Crystal & Space group & Functional & Elastic stiffness c33 [GPa] & Elastic stiffness c44 [GPa] & VRH Poisson's ratio & Polycrystalline P-wave velocity [km/s] & Transverse wave speed c$_{T}$ in a polycrystalline solid [km/s] & Θ$_{D}$ (elastic) [K] \\
\hline
tetragonal HfTi$_{2}$GaB & No. 123 & BEEF-vdW & 320.8 & 68.66 & 0.209 & 5.929 & 3.597 & 464.9 \\